Computed values

BeMg₂O₃ in Imm2 | RPA@r2SCAN | E_form -2.87 eV atom⁻¹
GeHfO₆Sn in P312 | GGA-PBEsol | calculated band gap Eg 1.73 eV
K2Li2PtO4 in C2/m | r²SCAN | hole effective mass (harmonic mean over directions) 2.864 m₀
CdScSe₂ in R-3m | r²SCAN | calculated density 5.704 g/cm^3 | average nearest-neighbor distance ⟨dNN⟩ 2.795 Å | lattice constant a 3.868 Å | lattice constant c 21.26 Å | avg. NN distance at the Cd site (6 neighbors) 2.972 Å